Calculated properties

At the r2SCAN+D3(BJ) level, Cs2BaCaZnSe4 (Cm) (remark: doubtful: it includes the strain energy of another functional's geometry) shows a mixing enthalpy with respect to C2/m Cs₂BaZn₂Se₄ and C2/m Cs₂BaCa₂Se₄ of 10.21 meV atom⁻¹.